DFT results

Vacancy-assisted sodium migration in MoN [Pnma, no. 62] (on Mo's site, paired with a vacancy of Mo, axes b < c < a) was studied in RPBE on r²SCAN geometries (remark: not checked against measurements; the perfect host can distort, which makes this less sure; a structure wasn't relaxed in its final electronic state), where its solute–vacancy binding energy (positive = attractive) equals 0.25 eV.
Within optB86b-vdW on r²SCAN geometries, vacancy-assisted antimony migration in NiSi2 [Fm-3m, no. 225] (on Si's site, paired with a vacancy of Si) (remark: not checked against measurements) is found to have a solute–vacancy binding energy (positive = attractive) of 0.70 eV.
Ti migration by the vacancy mechanism in NbSi2 [P6222] (on Nb's site, paired with a vacancy of Nb) was studied in DFT (r2SCAN) (remark: not checked against measurements), where its solute–vacancy binding energy (positive = attractive) equals 0.04 eV.
Vacancy-assisted iridium migration in MoP [P-6m2, no. 187] (on P's site, paired with a vacancy of P) was studied in RPBE on r²SCAN geometries (remark: not checked against measurements; the host rearranges differently round the pair and the lone vacancy), where its solute–vacancy binding energy (positive = attractive) equals 0.48 eV.
Vacancy-assisted calcium migration in Ti2AlC [P63/mmc, no. 194] (on Al's site, paired with a vacancy of Al) was studied in PBEsol on r²SCAN geometries (remark: not checked against measurements; a structure wasn't relaxed in its final electronic state), where its solute–vacancy binding energy (positive = attractive) equals 0.01 eV.
Vacancy-assisted sodium migration in MoC [P-6m2, no. 187] (on Mo's site, paired with a vacancy of Mo) was studied in PBEsol on r²SCAN geometries (remark: not checked against measurements; the host rearranges differently round the pair and the lone vacancy), where its solute–vacancy binding energy (positive = attractive) equals 1.40 eV.
Within PBEsol on r²SCAN geometries, vacancy-assisted palladium migration in Mo3Si [Pm-3n, no. 223] (on Mo's site, paired with a vacancy of Mo) (remark: not checked against measurements) is found to have a solute–vacancy binding energy (positive = attractive) of 1.15 eV.
Ni migration by the vacancy mechanism in RhAl [Pm-3m] (on Al's site, paired with a vacancy of Al) was studied in PBEsol on r²SCAN geometries (remark: not checked against measurements), where its solute–vacancy binding energy (positive = attractive) equals -0.17 eV.
Within PBEsol on r²SCAN geometries, La migration by the vacancy mechanism in Ni2Al3 [P-3m1] (on Al's site, paired with a vacancy of Al) (remark: not checked against measurements; the host rearranges differently round the pair and the lone vacancy) is found to have a solute–vacancy binding energy (positive = attractive) of 3.02 eV.
Nb migration by the vacancy mechanism in PtAl2 [Fm-3m] (on Al's site, paired with a vacancy of Al) was studied in PBEsol on r²SCAN geometries (remark: not checked against measurements), where its solute–vacancy binding energy (positive = attractive) equals 0.12 eV.
Within optB86b-vdW on r²SCAN geometries, vacancy-assisted calcium migration in Ta2AlC [P63/mmc, no. 194] (starting from Ca on Al's site and a vacancy of Al, whose lowest pair has Ca moved to Ta's site) (remark: not checked against measurements; the host rearranges differently round the pair and the lone vacancy) is found to have a solute–vacancy binding energy (positive = attractive) of 0.04 eV.
Vacancy-assisted scandium migration in CuAl2 [I4/mcm, no. 140] (on Al's site, paired with a vacancy of Al) was studied in PBEsol on r²SCAN geometries (remark: not checked against measurements), where its solute–vacancy binding energy (positive = attractive) equals 1.18 eV.
Within optB86b-vdW on r²SCAN geometries, Ni migration by the vacancy mechanism in Ru2Al3 [I4/mmm] (on Al's site, paired with a vacancy of Al) (remark: not checked against measurements) is found to have a solute–vacancy binding energy (positive = attractive) of 0.08 eV.
Within RPBE on r²SCAN geometries, vacancy-assisted titanium migration in V2AlC [P63/mmc, no. 194] (on Al's site, paired with a vacancy of Al) (remark: not checked against measurements) is found to have a solute–vacancy binding energy (positive = attractive) of -0.02 eV.